Relaxed structures from a DFT study of Al on Ge's site next to interstitial H in Ge (Fd-3m); at the measured lattice

They can include metastable forms, forms that only their symmetry keeps from distorting, and reference structures, such as a clean host or a free molecule. Many lattices were held, and may come from another functional. Learned potentials proposed many of the starting structures, and made any amorphous part.

A supercell with the defect (1 Al, 63 Ge and 1 H atoms), relaxed in r2SCAN:
65
Lattice="-11.3141 0.0001 0 -0.0001 11.3155 0 0 0 -11.3156" pbc="T T T"
Ge -10.562 0.715 -10.564
Ge -4.955 0.691 -10.612
Ge -7.782 3.538 -10.619
Ge -2.114 3.581 -10.564
Ge -10.605 6.361 -10.619
Ge -4.945 6.372 -10.606
Ge -7.772 9.198 -10.606
Ge -2.138 9.189 -10.612
Ge -6.37 2.119 -9.208
Ge -0.703 2.126 -9.184
Ge -9.19 4.954 -9.198
Ge -3.541 4.978 -9.18
Ge -6.357 7.786 -9.192
Ge -0.71 7.773 -9.208
Ge -9.165 10.603 -9.18
Ge -3.534 10.61 -9.192
Ge -7.777 0.708 -7.778
Ge -2.122 0.706 -7.778
Ge -10.603 3.54 -7.777
Ge -4.957 3.545 -7.805
Ge -7.776 6.367 -7.783
Ge -2.121 6.366 -7.778
Ge -10.598 9.187 -7.805
Ge -4.946 9.198 -7.769
Ge -9.187 2.128 -6.366
Ge -3.557 2.134 -6.397
Ge -6.362 4.95 -6.374
Ge -0.701 4.956 -6.366
Ge -9.194 7.781 -6.374
Ge -3.511 7.782 -6.37
Ge -6.362 10.633 -6.37
Ge -0.695 10.587 -6.397
Ge -10.598 0.68 -4.977
Ge -4.973 0.758 -4.971
Ge -2.149 3.546 -4.977
Ge -4.952 6.37 -4.961
Ge -7.774 9.192 -4.961
Ge -2.07 9.17 -4.971
Ge -7.784 3.548 -4.948
Ge -10.596 6.359 -4.948
Al -3.714 10.43 -3.743
Ge -0.697 2.131 -3.604
Ge -6.373 2.14 -3.542
Ge -9.2 4.943 -3.536
Ge -3.534 4.964 -3.542
Ge -6.4 7.744 -3.535
Ge -0.688 7.771 -3.542
Ge -9.179 10.61 -3.542
H -3.002 11.143 -2.388
Ge -7.771 0.708 -2.125
Ge -10.618 3.525 -2.135
Ge -4.95 3.55 -2.131
Ge -7.8 6.344 -2.118
Ge -2.121 6.373 -2.125
Ge -4.998 9.146 -2.127
Ge -10.593 9.194 -2.131
Ge -1.926 0.903 -1.895
Ge -9.192 2.121 -0.717
Ge -6.361 4.957 -0.706
Ge -0.708 4.951 -0.717
Ge -9.186 7.783 -0.706
Ge -3.554 7.777 -0.719
Ge -6.366 10.59 -0.719
Ge -3.554 2.198 -0.634
Ge -0.631 10.59 -0.634

A supercell with the defect (1 Al, 63 Ge and 1 H atoms), relaxed in HSE06:
65
Lattice="-11.3141 0.0001 0 -0.0001 11.3155 0 0 0 -11.3156" pbc="T T T"
Ge -10.562 0.715 -10.564
Ge -4.956 0.691 -10.611
Ge -7.782 3.538 -10.618
Ge -2.114 3.581 -10.565
Ge -10.605 6.361 -10.618
Ge -4.946 6.372 -10.605
Ge -7.772 9.198 -10.605
Ge -2.138 9.188 -10.611
Ge -6.37 2.12 -9.208
Ge -0.702 2.127 -9.184
Ge -9.189 4.954 -9.199
Ge -3.541 4.978 -9.181
Ge -6.357 7.787 -9.192
Ge -0.709 7.774 -9.208
Ge -9.165 10.603 -9.18
Ge -3.534 10.61 -9.192
Ge -7.777 0.708 -7.778
Ge -2.123 0.706 -7.778
Ge -10.603 3.54 -7.776
Ge -4.957 3.545 -7.804
Ge -7.776 6.367 -7.783
Ge -2.121 6.366 -7.778
Ge -10.598 9.187 -7.804
Ge -4.946 9.198 -7.768
Ge -9.187 2.129 -6.366
Ge -3.554 2.136 -6.398
Ge -6.362 4.951 -6.374
Ge -0.7 4.957 -6.366
Ge -9.193 7.782 -6.374
Ge -3.511 7.782 -6.37
Ge -6.362 10.633 -6.37
Ge -0.693 10.589 -6.398
Ge -10.597 0.68 -4.976
Ge -4.976 0.764 -4.974
Ge -2.148 3.546 -4.976
Ge -4.953 6.37 -4.96
Ge -7.773 9.191 -4.961
Ge -2.065 9.168 -4.974
Ge -7.785 3.548 -4.947
Ge -10.595 6.359 -4.947
Al -3.716 10.428 -3.75
Ge -0.698 2.131 -3.604
Ge -6.373 2.142 -3.541
Ge -9.201 4.942 -3.536
Ge -3.534 4.964 -3.542
Ge -6.399 7.745 -3.535
Ge -0.687 7.77 -3.541
Ge -9.179 10.61 -3.542
H -3.008 11.134 -2.378
Ge -7.771 0.708 -2.124
Ge -10.62 3.524 -2.134
Ge -4.95 3.549 -2.129
Ge -7.8 6.343 -2.118
Ge -2.121 6.372 -2.125
Ge -4.998 9.146 -2.125
Ge -10.594 9.193 -2.129
Ge -1.931 0.897 -1.9
Ge -9.191 2.121 -0.718
Ge -6.36 4.958 -0.706
Ge -0.708 4.952 -0.718
Ge -9.185 7.783 -0.706
Ge -3.552 7.778 -0.72
Ge -6.366 10.592 -0.719
Ge -3.553 2.197 -0.635
Ge -0.631 10.591 -0.634

A supercell with the defect (1 Al, 63 Ge and 1 H atoms), relaxed in PBEsol:
65
Lattice="-11.3141 0.0001 0 -0.0001 11.3155 0 0 0 -11.3156" pbc="T T T"
Ge -10.557 0.715 -10.563
Ge -4.955 0.691 -10.617
Ge -7.786 3.539 -10.625
Ge -2.113 3.586 -10.562
Ge -10.604 6.357 -10.625
Ge -4.943 6.377 -10.605
Ge -7.767 9.201 -10.605
Ge -2.138 9.189 -10.617
Ge -6.374 2.118 -9.217
Ge -0.702 2.127 -9.187
Ge -9.189 4.954 -9.201
Ge -3.539 4.986 -9.177
Ge -6.354 7.79 -9.19
Ge -0.711 7.77 -9.217
Ge -9.157 10.605 -9.177
Ge -3.533 10.611 -9.196
Ge -7.771 0.71 -7.771
Ge -2.123 0.706 -7.781
Ge -10.603 3.54 -7.778
Ge -4.961 3.545 -7.816
Ge -7.776 6.368 -7.785
Ge -2.118 6.372 -7.771
Ge -10.598 9.183 -7.816
Ge -4.942 9.202 -7.766
Ge -9.186 2.132 -6.366
Ge -3.559 2.139 -6.408
Ge -6.361 4.95 -6.378
Ge -0.697 4.957 -6.366
Ge -9.194 7.783 -6.378
Ge -3.506 7.793 -6.362
Ge -6.35 10.638 -6.362
Ge -0.69 10.585 -6.408
Ge -10.596 0.675 -4.985
Ge -4.968 0.775 -4.964
Ge -2.153 3.547 -4.985
Ge -4.951 6.371 -4.966
Ge -7.773 9.193 -4.966
Ge -2.054 9.176 -4.964
Ge -7.785 3.553 -4.947
Ge -10.59 6.358 -4.947
Al -3.688 10.456 -3.737
Ge -0.716 2.113 -3.619
Ge -6.375 2.149 -3.539
Ge -9.205 4.938 -3.53
Ge -3.534 4.966 -3.546
Ge -6.402 7.742 -3.542
Ge -0.68 7.768 -3.538
Ge -9.177 10.61 -3.546
H -3.078 11.068 -2.254
Ge -7.771 0.708 -2.126
Ge -10.634 3.509 -2.142
Ge -4.949 3.554 -2.129
Ge -7.8 6.344 -2.115
Ge -2.121 6.373 -2.126
Ge -4.996 9.148 -2.14
Ge -10.589 9.195 -2.129
Ge -1.949 0.88 -1.904
Ge -9.195 2.121 -0.724
Ge -0.708 4.948 -0.724
Ge -6.357 4.961 -0.704
Ge -9.182 7.786 -0.704
Ge -3.554 7.781 -0.726
Ge -6.362 10.59 -0.726
Ge -3.552 2.203 -0.634
Ge -0.626 10.592 -0.634

A supercell with the defect (1 Al, 63 Ge and 1 H atoms), relaxed in RPBE:
65
Lattice="-11.3141 0.0001 0 -0.0001 11.3155 0 0 0 -11.3156" pbc="T T T"
Ge -10.554 0.716 -10.561
Ge -4.955 0.688 -10.619
Ge -7.788 3.539 -10.627
Ge -2.112 3.589 -10.561
Ge -10.604 6.355 -10.627
Ge -4.942 6.379 -10.605
Ge -7.764 9.202 -10.605
Ge -2.14 9.189 -10.619
Ge -6.376 2.116 -9.22
Ge -0.702 2.127 -9.187
Ge -9.189 4.954 -9.201
Ge -3.539 4.99 -9.174
Ge -6.353 7.791 -9.188
Ge -0.713 7.767 -9.22
Ge -9.154 10.605 -9.174
Ge -3.534 10.61 -9.195
Ge -7.767 0.711 -7.767
Ge -2.122 0.706 -7.782
Ge -10.603 3.54 -7.779
Ge -4.964 3.544 -7.82
Ge -7.776 6.368 -7.786
Ge -2.117 6.377 -7.767
Ge -10.599 9.18 -7.82
Ge -4.941 9.203 -7.763
Ge -9.185 2.133 -6.365
Ge -3.56 2.138 -6.41
Ge -6.36 4.949 -6.38
Ge -0.696 4.958 -6.365
Ge -9.194 7.783 -6.38
Ge -3.504 7.8 -6.355
Ge -6.344 10.64 -6.355
Ge -0.691 10.584 -6.41
Ge -10.595 0.672 -4.989
Ge -4.957 0.774 -4.954
Ge -2.156 3.548 -4.989
Ge -4.95 6.371 -4.968
Ge -7.772 9.193 -4.968
Ge -2.055 9.187 -4.954
Ge -7.784 3.554 -4.947
Ge -10.589 6.36 -4.947
Al -3.68 10.464 -3.723
Ge -0.722 2.107 -3.627
Ge -6.375 2.147 -3.537
Ge -9.208 4.935 -3.529
Ge -3.535 4.966 -3.545
Ge -6.407 7.737 -3.545
Ge -0.681 7.769 -3.537
Ge -9.177 10.609 -3.545
H -3.077 11.068 -2.254
Ge -4.996 9.148 -2.151
Ge -7.771 0.707 -2.127
Ge -10.641 3.503 -2.147
Ge -4.95 3.554 -2.129
Ge -7.802 6.341 -2.113
Ge -2.121 6.373 -2.126
Ge -10.589 9.194 -2.129
Ge -1.95 0.879 -1.905
Ge -9.198 2.12 -0.726
Ge -0.709 4.946 -0.726
Ge -6.357 4.961 -0.702
Ge -9.182 7.787 -0.702
Ge -3.557 7.783 -0.73
Ge -6.36 10.587 -0.73
Ge -3.554 2.204 -0.632
Ge -0.625 10.59 -0.632
